Simulation summary

| crystal | symmetry | functional | result |
|---|---|---|---|
| Sr2NiIr3Sb4 | No. 115 | r2SCAN meta-GGA | interband ε2 (3 eV) 6.4; interband ε2 (5 eV) 7.6 |
| BaAgAu2Ga | I-4m2 | r2SCAN meta-GGA | interband ε2 (0.5 eV) 59; interband ε2 (0.75 eV) 39; interband ε2 (1 eV) 34; interband ε2 (1.25 eV) 25; interband ε2 (1.5 eV) 18; interband ε2 (2 eV) 13 |
| Mg4In3 | No. 71 | r2SCAN meta-GGA | interband ε2 (0.5 eV) 65; interband ε2 (0.75 eV) 44; interband ε2 (1 eV) 47; interband ε2 (1.25 eV) 34; interband ε2 (1.5 eV) 34; interband ε2 (2 eV) 25 |
| Sr3Mg2Bi4 | No. 12 | r²SCAN+rVV10 | interband ε2 (0.5 eV) 2.9; interband ε2 (0.75 eV) 2.3; interband ε2 (1 eV) 2.0; interband ε2 (1.25 eV) 2.3; interband ε2 (1.5 eV) 2.9; interband ε2 (2 eV) 5.6 |
| HoCu2Ge2 | No. 139 | r2SCAN meta-GGA | interband ε2 (0.5 eV) 25; interband ε2 (0.75 eV) 26; interband ε2 (1 eV) 29; interband ε2 (1.25 eV) 27; interband ε2 (1.5 eV) 28; interband ε2 (2 eV) 15 |
| Li2CuSn2 | No. 141 | r2SCAN meta-GGA | interband ε2 (3 eV) 21; interband ε2 (5 eV) 6.1 |
| Sc5HfAl4 | P4/mmm | r2SCAN meta-GGA | interband ε2 (3 eV) 15; interband ε2 (5 eV) 6.0 |
| Sc3Rh4Ge | No. 123 | r2SCAN meta-GGA | interband ε2 (3 eV) 11; interband ε2 (5 eV) 16 |
| BaZnBi2 | I4/mmm | r²SCAN+rVV10 | interband ε2 (3 eV) 15; interband ε2 (5 eV) 8.7 |
| AmAgZnP2 | No. 156 | r2SCAN meta-GGA | interband ε2 (3 eV) 9.7; interband ε2 (5 eV) 10 |
| MgPt2Au | No. 123 | r2SCAN meta-GGA | interband ε2 (0.5 eV) 56; interband ε2 (0.75 eV) 36; interband ε2 (1 eV) 24; interband ε2 (1.25 eV) 25; interband ε2 (1.5 eV) 30; interband ε2 (2 eV) 21 |
| BaAuInSn2 | No. 107 | r2SCAN meta-GGA | interband ε2 (3 eV) 15; interband ε2 (5 eV) 5.1 |
| RuIr5Ga4 | No. 123 | r2SCAN meta-GGA | interband ε2 (3 eV) 16; interband ε2 (5 eV) 7.0 |
| Sr4Pt | No. 221 | r2SCAN meta-GGA | interband ε2 (3 eV) 4.3; interband ε2 (5 eV) 1.9 |
| ScVRu2 | No. 123 | r2SCAN meta-GGA | interband ε2 (3 eV) 21; interband ε2 (5 eV) 15 |
| TiGeTe | No. 129 | r²SCAN+rVV10 | interband ε2 (0.5 eV) 37; interband ε2 (0.75 eV) 16; interband ε2 (1 eV) 15; interband ε2 (1.25 eV) 13; interband ε2 (1.5 eV) 14; interband ε2 (2 eV) 17 |
| Lu3As2Se | No. 164 | r2SCAN meta-GGA | interband ε2 (0.5 eV) 27; interband ε2 (0.75 eV) 5.2; interband ε2 (1 eV) 1.7; interband ε2 (1.25 eV) 0.80; interband ε2 (1.5 eV) 0.47; interband ε2 (2 eV) 2.8 |
| Co4PdPt5 | No. 123 | r2SCAN meta-GGA | interband ε2 (3 eV) 13; interband ε2 (5 eV) 5.8 |
| BaPtAs2 | No. 8 | r²SCAN+rVV10 | interband ε2 (3 eV) 11; interband ε2 (5 eV) 7.6 |
| NiAuZn2 | No. 139 | r2SCAN meta-GGA | interband ε2 (3 eV) 17; interband ε2 (5 eV) 6.9 |
| Y2PtSi3 | No. 191 | r2SCAN meta-GGA | interband ε2 (3 eV) 15; interband ε2 (5 eV) 7.8 |
| TiRh4Al3 | No. 123 | r2SCAN meta-GGA | interband ε2 (3 eV) 15; interband ε2 (5 eV) 9.1 |
| GaAlSn | No. 216 | r2SCAN meta-GGA | interband ε2 (0.5 eV) 726; interband ε2 (0.75 eV) 219; interband ε2 (1 eV) 79; interband ε2 (1.25 eV) 41; interband ε2 (1.5 eV) 35; interband ε2 (2 eV) 11 |
| Ba2SnGe2 | Cmmm | r2SCAN meta-GGA | interband ε2 (0.5 eV) 24; interband ε2 (0.75 eV) 30; interband ε2 (1 eV) 19; interband ε2 (1.25 eV) 19; interband ε2 (1.5 eV) 15; interband ε2 (2 eV) 12 |
| Ba6Ag5Bi | No. 71 | r2SCAN meta-GGA | interband ε2 (3 eV) 8.6; interband ε2 (5 eV) 5.0 |
| CuAu5 | No. 189 | r2SCAN meta-GGA | interband ε2 (3 eV) 6.9; interband ε2 (5 eV) 4.6 |
| La2Ni2Cu3 | No. 12 | r2SCAN meta-GGA | interband ε2 (3 eV) 13; interband ε2 (5 eV) 5.1 |
| BaAu2Si2 | No. 139 | r2SCAN meta-GGA | interband ε2 (3 eV) 13; interband ε2 (5 eV) 5.7 |
| DyMnGe | No. 62 | r2SCAN meta-GGA | interband ε2 (3 eV) 11; interband ε2 (5 eV) 9.4 |
| Zr2Pt3 | Cmcm | r2SCAN meta-GGA | interband ε2 (3 eV) 15; interband ε2 (5 eV) 15 |
| TiCo2Au | No. 123 | r2SCAN meta-GGA | interband ε2 (0.5 eV) 12; interband ε2 (0.75 eV) 16; interband ε2 (1 eV) 24; interband ε2 (1.25 eV) 36; interband ε2 (1.5 eV) 49; interband ε2 (2 eV) 51 |
| SrMgCu2 | No. 59 | r2SCAN meta-GGA | interband ε2 (3 eV) 4.1; interband ε2 (5 eV) 2.5 |